trigonal ordered In<sub>0.5</sub>Al<sub>0.5</sub>N (space group P3m1, trigonal), pressurized to 6 GPa by PBE -> minimum optical phonon frequency ω<sub>min</sub> at the Γ point (imaginary modes negative) 139.7 1/cm
rhombohedral ClCsIK (space group R3m, rhombohedral) by PET-MAD-S 1.6 (machine-learned potential) -> minimum optical phonon frequency ω<sub>min</sub> at the Γ point (imaginary modes negative) 55.78 1/cm
1T-HfS<sub>2</sub> (space group P-3m1, trigonal) by LDA -> minimum optical phonon frequency ω<sub>min</sub> at the Γ point (imaginary modes negative) 155.0 1/cm
monoclinic NWZr (space group Cm, monoclinic) by PET-MAD-S 1.6 (machine-learned potential) -> minimum optical phonon frequency ω<sub>min</sub> at the Γ point (imaginary modes negative) 90.44 1/cm